Calculated properties

Task: estimate the rev-vdW-DF2//r2SCAN+rVV10 result for the reaction Br(g) → Br(surface) on Br-covered InP(110) at a coverage of 10.9 Br atoms/nm², starting from the clean surface (1.47 nm² cell) (remark: r2SCAN+rVV10 missed its lab check on metals; a rebuilt layer, which a real surface needn't reach).
Answer: mean reaction energy (from zero up to this coverage) -2.54 eV

Q: What does transition-state theory with Eckart tunneling on PBE0-D3(BJ)//ωB97X-D3(BJ) give for the gas-phase abstraction Hf(N(CH3)2)3Cp + H → Hf(CH3NCH2)(N(CH3)2)2Cp + H2 (remark: not checked against measurements)?
A: The log10 of the rate constant in cm³ molecule⁻¹ s⁻¹ (100 °C, high-pressure limit) is -10.4, the log10 of the rate constant in cm³ molecule⁻¹ s⁻¹ (200 °C, high-pressure limit) is -10.5, the log10 of the rate constant in cm³ molecule⁻¹ s⁻¹ (300 °C, high-pressure limit) is -10.5 and the log10 of the rate constant in cm³ molecule⁻¹ s⁻¹ (400 °C, high-pressure limit) is -10.4.